Simulation summary

Crystal; Symmetry; Case; Theory; Remark; Result
layered hexagonal AlN co-doped with 25 cat% Zn and 8.33 cat% W, held flat; -; fully relaxed, single Al₃₂Zn₁₂W₄N₄₈ SQS; r2SCAN+rVV10; an electronic state is unsure; "mean Bader charge of Al 2.52 e; mean Bader charge of W 2.46 e; mean Bader charge of Zn 1.16 e; mean Bader charge of N -2.18 e"
gas-phase dissociative electron attachment e⁻ + Ti(NMe2)(OH)2 → Ti(NMe2)(OH) + OH⁻; -; -; ωB97M-V//ωB97X-D3(BJ); not checked against measurements; thermochemical threshold energy at 0 K 3.56 eV
a-Al₂O₃ with a surface OH coverage of 7.2 per nm²; -; inhibitor layer of (tert-butyl)(dimethylamino)dimethylsilane (bound by SiMe2(tBu)(NMe2) + H* → SiC6H15* + C2H7N), A = 1.11 nm² per cell; optB88-vdW//r2SCAN+rVV10; "r2SCAN+rVV10 missed its lab check on layers' densities and losses; one patch of a glass that a learned potential made; the slab has a lower form; this layer may not form"; "reaction energy per added molecule (from 0 to 0.9 per nm²) -1.38 eV; reaction energy per added molecule (from 0.9 to 1.8 per nm²) -1.37 eV; reaction energy per added molecule (from 1.8 to 2.7 per nm²) -0.14 eV"
reaction [Cu(NH₃)(H₂O)₂]⁺ ⇌ [Cu(NH₃)(OH)] + H₂O + H⁺ in aqueous solution; -; -; ωB97M-V/SMD//B3LYP-D4 with 12 explicit outer waters plus a DLPNO-CCSD(T) correction found without them; "the same calculation in ωB97M-V/SMD missed its lab check; the method's mean absolute error on like measurements is 1.9 log units"; pKa at 25 °C 4.4
gas-phase reaction SiBr2Cl2 → SiBr2Cl + Cl; -; -; RPBE//PBE0-D3(BJ); not checked against measurements; reaction enthalpy at 298 K 393.6 kJ/mol
tetragonal (P42/nmc) phase of Hf₀.₅Zr₀.₅O₂ doped with Er on 6.25% of cation sites, with 1.56% of the O sites vacant for charge compensation; -; epitaxially strained to the (111) plane of the polar phase at +2% biaxial strain, in its own lowest-energy orientation, single Hf₁₅Zr₁₅Er₂O₆₃ SQS; r2SCAN+rVV10; "this method missed its lab check; the tetragonal cell is distorted, and is tetragonal only on average; functionals disagree widely"; "mean static permittivity (at fixed strain) 35.5; static permittivity normal to the film (at fixed strain, with its fourfold axis at about 55° to the film's normal) 26.4; lowest principal static permittivity (at fixed strain) 19.8; middle principal static permittivity (at fixed strain) 31.4; highest principal static permittivity (at fixed strain) 55.4"
ZB Ga₀.₇₅Sc₀.₂₅N containing 8.33% lutetium (cation basis); -; fully relaxed, single Ga₃₂Sc₁₂Lu₄N₄₈ SQS; r2SCAN meta-GGA; not checked against measurements; energy relative to the wurtzite phase 67.4 meV per formula unit
4H-SiC; -; substitutional silver on the silicon site (Ag_Si), 4H, Si(h) site, neutral charge state, 3 unpaired electrons, directionally averaged; PBEsol (partly with r2SCAN force constants) + T-matrix and Boltzmann transport; "the same calculation in r2SCAN missed its lab check; leaves out scattering by the defect's spin or reorientation; from a small supercell, whose images affect the defect strongly"; "lattice thermal conductivity at 300 K (1e17 defects/cm³) 419 W/(m K); lattice thermal conductivity at 300 K (1e18 defects/cm³) 388 W/(m K); lattice thermal conductivity at 300 K (1e19 defects/cm³) 301 W/(m K); lattice thermal conductivity at 300 K (1e20 defects/cm³) 150 W/(m K)"
antipolar orthorhombic Pbca ZrO₂ with a silicon cation fraction of 6.25%; -; epitaxially strained to the (111) plane of the polar phase at -1% biaxial strain, in its own lowest-energy orientation, single Zr₃₀Si₂O₆₄ SQS; DFT (PBEsol); not checked against measurements; energy relative to the polar Pca21 film 14.5 meV per formula unit
InF₃(011̄2); -; ligand transfer F* + HCl → Cl* + HF, which hands Cl to a top In atom (originally bonded to 6 F), surface area of 1.17 nm² per cell; r2SCAN+rVV10; -; "Bader charge of the reacting F atom at the transition state -0.75 e; Bader charge of the reacting H atom at the transition state 0.42 e; Bader charge of the reacting Cl atom at the transition state -0.36 e"
gas-phase dissociation Mo(CO)4(PMe3) → Mo(CO)3(PMe3) + CO; -; -; r2SCAN-D4//ωB97X-D3(BJ); not checked against measurements; bond dissociation energy at 0 K 1.81 eV
gas-phase reaction AlH(CH3)Cl → Al(CH3)Cl + H; -; -; a collision-limit estimate on PBE0-D3(BJ) with Lindemann falloff; not checked against measurements; log10 of an upper bound on the rate constant in s⁻¹ (300 °C, in 100 Pa of N2) -13.9
aqueous cleavage of the Si-O bond of Si(OH)-O at a corner of the cube Si8O12, whose other corners bear H (a cluster model of SiO2) by HF; -; associative pathway, 3 additional explicit waters, etchant concentration 1 mol/L; ωB97M-V/SMD//B3LYP-D4; this method missed its lab check; "gas-phase electronic part of the Gibbs energy barrier at 25 °C 9.8 kJ/mol; continuum solvation part of the Gibbs energy barrier at 25 °C -6.1 kJ/mol; zero-point part of the Gibbs energy barrier at 25 °C 2.1 kJ/mol; thermal enthalpy part of the Gibbs energy barrier at 25 °C 0.2 kJ/mol; entropic (-TΔS) part of the Gibbs energy barrier at 25 °C 53.9 kJ/mol"
HfO₂ (polar orthorhombic Pca2₁) doped with Mg on 3.12% of the cation sublattice and charge-balanced by vacancies on 1.56% of O sites; -; (001) epitaxial film, +3% biaxial strain, alloy modeled by one Hf₃₁MgO₆₃ SQS; r2SCAN+rVV10; -; "volume per cation site 34.59 Å³; mean polar displacement of the anions from their fluorite sites 0.229 Å; mean in-plane stress (positive if tensile) 11.3 GPa"
gas-phase dissociation Sn(OH)(acac) → Sn(acac) + OH; -; acac: acetylacetonato; PBE0-D3(BJ)//ωB97X-D3(BJ); not checked against measurements; bond dissociation energy at 0 K 3.93 eV
diamond(100) slab with O surface coverage of 23.7 atoms per square nanometre, built from the bare (2×1) surface with symmetric dimers; -; surface area of 1.01 nm² per cell; r2SCAN+rVV10; "a rebuilt layer, which a real surface needn't reach; from a provisional projection; r2SCAN+rVV10's magnetism here may be an artefact"; "mean ICOHP of the intact back bonds to C before the modification (surface C bonded to 1 O of the added atoms) -11.26 eV; mean ICOHP of the intact back bonds to C after the modification (surface C bonded to 1 O of the added atoms) -10.74 eV"
amorphous In-Ga oxide (In:Ga = 2:1); -; "In atom (neighbours O at 2.09, 2.14, 2.18, 2.26 and 2.31 Å; nearest metal Ga at 3.18 Å; 2.24 Å from the defect) at an O vacancy (charge +1; the missing O was bonded to 2 In and 1 Ga; nearest metals Ga at 1.8 Å, In at 2.2 Å, In at 2.6 Å, In at 3.2 Å and In at 3.4 Å)"; HSE06 on r2SCAN geometries; "a learned potential made the glass; it may ionize in a larger cell; this form is never the stable one in HSE06"; "net s spin on the atom (in its PAW sphere) 0.032 electrons; net p spin on the atom (in its PAW sphere) 0.021 electrons; net d spin on the atom (in its PAW sphere) 0.009 electrons"
β-ZrF₄ (100) surface; -; reaction Zr(NH3)* + NH3(g) → Zr(NH3)2* at a top Zr atom (originally bonded to 6 F), surface area of 1.54 nm² per cell; rev-vdW-DF2//r2SCAN+rVV10; not checked against measurements; reaction energy of the ligand's uptake -1.01 eV
aqueous cleavage of the Si-O bond of Si(OPO(OH)2)(OSiH3)2-OSiH3 (a cluster model of SiO2) by HF2⁻; -; associative pathway, 3 additional explicit waters, etchant concentration 1 mol/L; LC-ωPBE-D3(BJ)/SMD//B3LYP-D4; this method missed its lab check; Gibbs energy of the product complex relative to the separated reactants (25 °C) -8.2 kJ/mol
YAl₃N₄; Cm; substitutional ruthenium on the yttrium site (Ru_Y), ordered phase of the alloy; r2SCAN with HSE06 band edges; such peaks were too low in GaN; emission peak if radiative (hole capture at charge 0) 1.67 eV
In-Ga-Zn oxide (amorphous, 1:1:4 metal atomic ratio); -; "Zn atom (bonded to 4 O; 3.04 Å from the defect) at interstitial H (charge -1; as H on metal; nearest metals In at 1.8 Å, In at 2.0 Å, Zn at 3.0 Å, Zn at 3.0 Å and Zn at 3.2 Å)"; HSE06 on r2SCAN geometries; "such values missed their lab check; a learned potential made the glass; usually not the lowest form at this charge; includes a lasting rearrangement of the glass"; quadrupole coupling C_Q of ⁶⁷Zn -10.0 MHz
third transition state in the aqueous cleavage of the Si-N bond of SiF3-N(SiH3)2 (a cluster model of silicon nitride) by water (helped by F⁻); -; "3 further explicit waters, etchant at 1 mol/L, associative path; at this point: 2 H transfers"; ωB97M-V/SMD//B3LYP-D4; -; "Si-N Wiberg bond order (bond to the leaving group) 0.57; intrinsic atomic orbital charge on the central Si 1.91 e; intrinsic atomic orbital charge on the leaving N -1.33 e"
Al₃Sc; Pm3̄m; freestanding (111) thin film (t = 3.07 nm), 13 atomic planes, ordered array of 3.5 H adatoms per nm² on the upper surface; PBEsol on rescaled r2SCAN geometries; not checked against measurements; adsorption energy per H atom (against ½ H2, negative if bound, without zero-point energy) -0.49 eV
CuAl2; I4/mcm; free-standing 0.71 nm thick (110) film, 7 atomic layers, both faces Al-terminated and cut 0.77 Å above the next Cu layer, 300 K, current along [001]; r2SCAN meta-GGA; not checked against measurements; "ballistic conductance per width (Fermi level shifted by -0.2 eV) 8.17 G₀/nm; ballistic conductance per width (Fermi level shifted by -0.1 eV) 8.26 G₀/nm; ballistic conductance per width (Fermi level shifted by +0.1 eV) 8.44 G₀/nm; ballistic conductance per width (Fermi level shifted by +0.2 eV) 8.59 G₀/nm"
a-AlF₃; -; reaction Al(Me2amd)* + F* + H(Me2amd)(g) → Al(Me2amd)2* + HF(g) (Me2amd = N,N'-dimethylacetamidinate) at a top Al atom (originally bonded to 5 F), surface area of 1.39 nm² per cell; HSE06-D3(BJ)//r2SCAN+rVV10; "not checked against measurements; one site of one small amorphous model"; reaction energy of the ligand's uptake -0.16 eV
ZrSiO₄; I4₁/amd; oxygen–zirconium divacancy (Vac_O–Vac_Zr), minimum-energy configuration at every charge state; HSE06 hybrid DFT; not checked against measurements; "lowest principal value of the elastic dipole (positive if it expands the crystal) (charge -2, Fermi level at the valence band top) 8.5 eV; middle principal value of the elastic dipole (positive if it expands the crystal) (charge -2, Fermi level at the valence band top) 11.8 eV; highest principal value of the elastic dipole (positive if it expands the crystal) (charge -2, Fermi level at the valence band top) 25.3 eV"
polar orthorhombic (Pca21) ZrO₂ with Y on 3.12% of the cation sites and Ta on 3.12% of the cation sites; -; unstressed, a single quasi-random Zr₃₀YTaO₆₄ supercell, uniform P reversal in which polar and spacer layers trade places; r2SCAN meta-GGA; "not checked against measurements; another path to the same state is lower"; switching barrier 71.8 meV per formula unit
Ir(CH₂CHCH₂)* → Ir* + CH₂CHCH₂* on the Ir(211) surface; -; -; r2SCAN+rVV10//rev-vdW-DF2; this method puts whole depositions too far uphill; reaction energy (each species adsorbed separately) -0.25 eV
zinc blende Al0.75Sc0.25N with Ge on 12.5% of the cation sites and compensating vacancies on 4.17% of the cation sites; -; stress-free, one quasi-random Al28Sc12Ge6N48 cell; DFT-LDA; not checked against measurements; energy relative to the wurtzite phase 89.4 meV per formula unit
bare MgO(100) slab; -; etch step CH2F2(g) → CH2F (on 1 Mg and 1 O) + F (on 1 Mg) (CH2F2 breaking its C-F bond), simulation cell of 1.41 nm²; rev-vdW-DF2//r2SCAN+rVV10; not checked against measurements; "activation barrier (from the adsorbed state) 2.13 eV; transition-state energy (relative to the separated reactants) 1.82 eV; reverse barrier 2.31 eV; overall barrier (largest rise from any state to a later one) 2.13 eV"
La₂Ni₃; Cmce; relaxed using the r2SCAN functional, a the shortest axis and b the longest; r2SCAN + Boltzmann transport with a constant mean free path; "this method missed its lab check; the mean Hall coefficient's sign depends on the scattering that is assumed; the bands' parts of the mean Hall coefficient nearly cancel, so unequal scattering could change even its sign"; "ordinary weak-field Hall coefficient at 295 K (negative if electron-like) (field along a) -0.643 ×10⁻¹⁰ m³/C; ordinary weak-field Hall coefficient at 295 K (negative if electron-like) (field along b) 1.62 ×10⁻¹⁰ m³/C; ordinary weak-field Hall coefficient at 295 K (negative if electron-like) (field along c) -3.24 ×10⁻¹⁰ m³/C; ordinary weak-field Hall coefficient at 295 K (negative if electron-like) (averaged over directions) -0.755 ×10⁻¹⁰ m³/C"
gas-phase reaction MoCp2H2 + NH3 → MoCp2H(NH2) + H2; -; -; PBE0-D3(BJ); -; "magnitude of the transition state's imaginary frequency 717 cm-1; N-H distance in the transition state (breaking bond) 1.584 Å; Mo-H distance in the transition state (breaking bond) 1.825 Å; H-H distance in the transition state (forming bond) 0.903 Å; Mo-N distance in the transition state (forming bond) 2.078 Å"